YSc2AlN (P4/mmm) | r²SCAN | Vzz at the Al nucleus: 0.78 ×10²¹ V/m² | Al-site field-gradient asymmetry parameter: 0.00 | absolute value of eQV_zz/h at the aluminum nucleus: 2.76 MHz | highest-frequency Al NQR line: 0.829 MHz | Vzz at the N nucleus: -0.49 ×10²¹ V/m² | N-site field-gradient asymmetry parameter: 0.00
sodium cerium scandium sulfide Na₃CeSc₂S₆ (C2/m) | r²SCAN | Vzz at the Sc nucleus: 0.29 ×10²¹ V/m² | Sc-site field-gradient asymmetry parameter: 0.43 | absolute value of eQV_zz/h at the scandium nucleus: 1.52 MHz | highest-frequency Sc NQR line: 0.319 MHz